Simulation summary

Within PBEsol, CaLaCuS3 [Cmcm, #63] is found to have a hole eff. mass (directional harmonic avg.) of 0.782 m₀.
Mo2Al3 [I4/mmm] was studied in PBEsol, where its Hill shear modulus equals 64.63 GPa, its modulus of elasticity (Hill average) equals 170.0 GPa, its elastic stiffness coefficient c11 equals 182.4 GPa, its elastic stiffness coefficient c12 equals 150.6 GPa, its elastic stiffness coefficient c13 equals 113.6 GPa and its elastic stiffness coefficient c33 equals 263.5 GPa.